Simulation summary

When the (11-20) surface of Cr4AuGaC2 [P-6m2] (5.7 Å film) is calculated with HSE06 hybrid DFT, the calculated band gap is 0.00 eV.
We ran r2SCAN+rVV10 on a (001) slab of N<sub>3</sub>Sr<sub>2</sub>V [C2/c, monoclinic] (film thickness 12.2 Å) and found that its electron affinity is 2.07 eV.
We ran GGA-PBEsol on neutral interstitial uranium (U<sub>i</sub>) in Cd<sub>2</sub>O<sub>5</sub>U [C2/c, monoclinic] (32-atom simulation cell) (remark: doubtful) and found that its largest spin moment on one atom is 1.178 μB.
We ran PBEsol+SOC on Mn substituting for Rh in RhBiS2 [R-3m] (25% Mn) (remark: doubtful) and found that its net spin moment of the cell is 3.563 μB.
We ran r2SCAN meta-GGA on a (100) slab of SbScTe [Pnma, orthorhombic] (film thickness 15.0 Å) and found that its surface energy is 0.89 J/m².
We ran HISS on a nanosheet of MoS<sub>10</sub>Sn<sub>4</sub> [C2/m, monoclinic] (1 monolayer) and found that its ionization energy is 7.39 eV.
We ran GGA-PBEsol on hafnium incorporated on the titanium sublattice (Hf<sub>Ti</sub>) (next to 6 Ga and 6 Ti) in GaTi<sub>2</sub> [Cmcm, orthorhombic] (x_Hf = 4.17%) and found that its density of states within about 0.4 eV of the Fermi level is 1.040 states/eV per atom.
We ran PET-OMat-S (machine-learned potential) on Ag<sub>2</sub>PdSc<sub>3</sub> [P4/mmm, tetragonal] and found that its elastic constant C44 is 42.77 GPa, its Poisson's ratio (Hill average) is 0.356, its longitudinal speed of sound in a polycrystal is 4.364 km/s, its transverse speed of sound in a polycrystal is 2.065 km/s and its elastic Debye temperature is 256.4 K.
We ran r2SCAN meta-GGA on FePt [Pmma] and found that its density of states within about 0.4 eV of the Fermi level is 0.697 states/eV per atom and its largest spin moment on one atom is 3.244 μB. Experimentally, FePt (CuAuI type, P4/mmm) has an ordered moment of 2.8 μB (for Fe, 300 K, atomically ordered).
When a sheet of W2SnTe3SSe2 is calculated with GGA-PBEsol, the work function is 4.73 eV.
When InSe<sub>3</sub>Y<sub>4</sub> [I4/mmm, tetragonal] is calculated with HSE06 hybrid DFT, the density of states within about 0.2 eV of the Fermi level is 0.236 states/eV per atom.
When Re substituting for Mn in YMnCo4 [F-43m] (1 in 4) is calculated with GGA-PBEsol, the density of states within about 0.4 eV of the Fermi level is 1.218 states/eV per atom, the spin polarisation near the Fermi level is -43.84 % and the largest spin moment on one atom is 3.654 μB.
We ran GGA-PBEsol on a neutral selenium vacancy (V<sub>Se</sub>) (site 2 of 4) in Cd<sub>2</sub>SSe<sub>2</sub>Zn [P3m1, trigonal] (36-atom simulation cell) and found that its calculated widest gap near the Fermi level is 0.718 eV and its calculated gap between filled and empty levels is 0.718 eV.
We ran HSE06 hybrid DFT on HfZrNbN2 [R3m] and found that its density of states within about 0.4 eV of the Fermi level is 0.291 states/eV per atom, its shear modulus (Hill average) is 137.4 GPa, its Young's modulus (Hill average) is 347.7 GPa, its elastic constant C11 is 433.0 GPa, its elastic constant C12 is 139.6 GPa and its elastic constant C13 is 159.9 GPa.
When La<sub>6</sub>O<sub>2</sub>Sn<sub>3</sub> [I4/mmm, tetragonal] is calculated with r2SCAN meta-GGA, the lattice constant a is 4.926 Å, the lattice constant c is 26.54 Å, the density is 6.300 g/cm³, the mean distance to the nearest neighbour is 2.723 Å and the shortest distance between two atoms is 2.438 Å.
When a nanosheet of BrPoSb [P3m1, trigonal] (2 monolayers) is calculated with r2SCAN+D3(BJ), the cleavage energy is 0.51 J/m².
When AsSc<sub>2</sub>Sn [R-3m, rhombohedral] is calculated with BEEF-vdW, the density of states within about 0.4 eV of the Fermi level is 0.404 states/eV per atom.
We ran DFT-LDA on magnesium incorporated on the indium sublattice (Mg<sub>In</sub>) (site 4 of 4) in As<sub>7</sub>Ga<sub>4</sub>In<sub>4</sub>Sb [Pm, monoclinic] (1 in every 8 substituted) and found that its calculated gap between filled and empty levels is 0.000 eV.
When Ge<sub>5</sub>Se<sub>3</sub>SnTe<sub>3</sub> [Cm, monoclinic] is calculated with GGA-PBEsol, the formation energy is -0.19 eV per atom.
When a neutral Al vacancy in CaAu8Al4 [C2/m] (26-atom cell, from the pure elements) is calculated with r2SCAN meta-GGA, the formation energy is 1.22 eV.
We ran HSE06 hybrid DFT on a (100) slab of CGa<sub>2</sub>Ta<sub>4</sub> [Pbam, orthorhombic] (film thickness 10.8 Å) (remark: doubtful: it includes the strain energy of another functional's geometry) and found that its surface energy is 2.74 J/m².
We ran HSE06 hybrid DFT on a (001) slab of CoPd<sub>2</sub> [C2/m, monoclinic] (film thickness 11.9 Å) (remark: doubtful: the cells may be in different spin or electronic states, so their differences needn't come from the stated change) and found that its magnetic moment is 0.95 μB per atom.
We ran HSE06 hybrid DFT on a neutral chlorine vacancy (V<sub>Cl</sub>) in Cl<sub>4</sub>FTiTl<sub>2</sub> [P4/mmm, tetragonal] (32-atom simulation cell) and found that its calculated gap between filled and empty levels is 0.343 eV, its net spin moment of the cell is 5 μB and its largest spin moment on one atom is 1.180 μB.
When a (010) slab of ordered Cd<sub>0.5</sub>Zn<sub>0.5</sub>Te [Pmc2<sub>1</sub>, orthorhombic] (film thickness 7.7 Å) is calculated with HSE06 hybrid DFT, the calculated band gap is 2.42 eV.
We ran PBEsol+DMFT on a (100) slab of CCuN<sub>2</sub> [Cmcm, orthorhombic] (film thickness 4.5 Å) and found that its largest lasting moment of a d shell in the paramagnet is 0.013 μB, its largest instantaneous moment of a d shell is 0.420 μB and its mass enhancement of the quasiparticles is 1.004.
We ran r2SCAN meta-GGA on a neutral oxygen vacancy (V<sub>O</sub>) (site 2 of 4) in La<sub>2</sub>NbO<sub>8</sub>Ta [C2, monoclinic] (24-atom simulation cell) and found that its calculated widest gap near the Fermi level is 2.769 eV and its calculated gap between filled and empty levels is 1.184 eV.
When V4AlC2P [P-6m2] is calculated with SevenNet-l3i5 (machine-learned potential) (remark: without LO-TO splitting), the highest zone-center phonon is 578 cm⁻¹.
We ran GGA-PBEsol on hafnium incorporated on the chromium sublattice (Hf<sub>Cr</sub>) in Cr<sub>3</sub>Si [Pm-3n, cubic] (1 in every 24 substituted) and found that its density of states within about 0.4 eV of the Fermi level is 0.666 states/eV per atom.
When neutral interstitial copper (Cu<sub>i</sub>) in ordered Sn<sub>0.0625</sub>Ge<sub>0.875</sub>Si<sub>0.0625</sub> [R3m, rhombohedral] (48-atom simulation cell) is calculated with DFT-LDA, the calculated gap between filled and empty levels is 0.000 eV.
We ran rev-vdW-DF2 on a nanosheet of NbTe<sub>3</sub> [Cmcm, orthorhombic] (1 monolayer) and found that its work function is 5.02 eV.
When silicon incorporated on the arsenic sublattice (Si<sub>As</sub>) (6-fold site) in As<sub>2</sub>SSe<sub>2</sub> [C2/m, monoclinic] (1 in every 12 substituted) is calculated with MACE-MPA-0+D3(BJ) (machine-learned potential), the substitution energy is -0.70 eV.
When Ag<sub>3</sub>Ca<sub>4</sub>Cd [Im-3m, cubic] is calculated with r2SCAN+SOC (remark: doubtful: it includes the strain energy of another functional's geometry), the formation energy is -0.29 eV per atom.